First-principles data

- BiGaTeO₆ [P3̄1c, No. 163]: r²SCAN Ga 4p orbital occupancy per atom 0.7, mean energy of the filled gallium 4p states measured from the valence band edge -4.43 eV, Te 5s orbital occupancy per atom 0.7, mean energy of the filled tellurium 5s states measured from the valence band edge -10.03 eV, Te 5p orbital occupancy per atom 1.3, mean energy of the filled tellurium 5p states measured from the valence band edge -5.87 eV
- Sr₃Fe₂ZrO₉ [P3̄m1, No. 164]: r2SCAN+U mean Bader charge on strontium atoms 1.63 e, mean Bader charge on iron atoms 1.98 e, mean Bader charge on zirconium atoms 2.59 e, mean Bader charge on oxygen atoms -1.27 e
- KAgSeO4 [P31c]: r²SCAN electron eff. mass (ab plane) 0.44 m_e, m_e*[001] 0.63 m_e
- MgSn₂Br₆ [C2/m, No. 12]: r2SCAN+rVV10 average Bader volume of Mg 6.1 Å³, average Bader volume of Sn 23.5 Å³, average Bader volume of Br 35.2 Å³
- Be₂(BO₃)(OH)·H₂O [Cc, No. 9]: r²SCAN r²SCAN energy gap without spin-orbit interaction 6.26 eV
- Rb2Sn(OH)6 [R-3]: HSE06 calculated band gap 5.63 eV
- BaAgSn₂S₆ [C2/c, No. 15]: r2SCAN+rVV10 DOS at the Fermi level 0.32 per eV per atom
- CsCu₃TiSe₄ [P2₁/m, No. 11]: r2SCAN with spin–orbit coupling VB spin splitting 0.00 meV, valence-band linear Rashba/Dresselhaus spin-splitting coefficient 0.00 eV Å, SOC-induced conduction-band spin splitting 0.00 meV, conduction-band spin-splitting coefficient α 0.00 eV Å